Crystal, Case, Theory, Remark, "ΔV (electrostatic potential averaged over atomic sites, top layer − bottom layer) [mV]"
3R-type bilayer BN with stacking sequence Ab-Bc, "under a vertical pressure of 0.5 GPa, sites lettered from the bottom, anions in capitals", rev-vdW-DF2 with spin-orbit coupling, not checked against measurements, 145.3
anti-aligned HfS2 bilayer in the AbC AcB registry, "at +4% biaxial strain, sites lettered from the bottom, anions in capitals", HSE06 on r2SCAN+rVV10 geometries, not checked against measurements, -12.7
an antiparallel bilayer of SnSe2 in AbC AcB stacking, "at +2% biaxial strain, sites lettered from the bottom, anions in capitals", HSE06 on r2SCAN+rVV10 geometries, not checked against measurements, 21.1
bilayer α-In2Se3 with AcBbA BcCaB stacking (tetrahedral sides facing each other), "at -4% biaxial strain, sites lettered from the bottom, anions in capitals", HSE06 on r2SCAN+rVV10 geometries, "not checked against measurements; a layer's own planes slip at some shifts, so it may keep its form only by symmetry", -8.2
an antiparallel bilayer of PtSe2 in AbC AcB stacking, "under a vertical pressure of 1 GPa, sites lettered from the bottom, anions in capitals", rev-vdW-DF2 with spin-orbit coupling, not checked against measurements, 87.6